Computed values

## the reaction NH2* → NH* + H* on Mo(110)
rev-vdW-DF2 results
N–H distance in the transition state, breaking bond: 1.27 Å
magnitude of the TS imaginary frequency with the slab atoms held fixed: 1040 cm-1
net atomic Bader charges summed over the adsorbate in the transition state: -0.80 e
ZPE correction to E<sub>a</sub>,fwd: -0.20 eV

## the reaction Ta(NH3)* → Ta(NH2)* + H* on N-terminated ε-TaN(10-11)
rev-vdW-DF2 results
remark: the barrier may be too low, as DFT didn't follow the whole path
N–H distance in the transition state, breaking bond: 1.31 Å
magnitude of the TS imaginary frequency with the slab atoms held fixed: 1185 cm-1
net atomic Bader charges summed over the adsorbate in the transition state: 0.79 e
ZPE correction to E<sub>a</sub>,fwd: -0.17 eV

## dissociation of adsorbed CHNH into adsorbed HCN and H on Ru(0001)
rev-vdW-DF2 results
N–H distance in the transition state, breaking bond: 1.44 Å
magnitude of the TS imaginary frequency with the slab atoms held fixed: 1239 cm-1
net atomic Bader charges summed over the adsorbate in the transition state: -0.62 e
ZPE correction to E<sub>a</sub>,fwd: -0.21 eV

## reaction Mo((CH3)3CNH)(NH2)* → Mo((CH3)3CNH)(NH)* + H* on Mo/N-terminated β-Mo2N(001)
rev-vdW-DF2 results
N–H distance in the transition state, breaking bond: 1.44 Å
magnitude of the TS imaginary frequency with the slab atoms held fixed: 1345 cm-1
net atomic Bader charges summed over the adsorbate in the transition state: -0.60 e
ZPE correction to E<sub>a</sub>,fwd: -0.21 eV